Computed values

Calculations on Pca2₁ HfO2 with Al on 12.5% and Ta on 12.5% of the cation sites (stress-free, one quasi-random Hf24Al4Ta4O64 cell, uniform polarization reversal with oxygen crossing the cation planes, through Pbcm) with r2SCAN+rVV10 (remark: not checked against measurements) yield a ferroelectric switching barrier of 161.0 meV per formula unit, a relative energy of the reversed state (initial state = 0, dopants not redistributed) of 2.3 meV per formula unit and a spontaneous polarisation along c, taken as half the switched charge of 83.1 μC/cm2.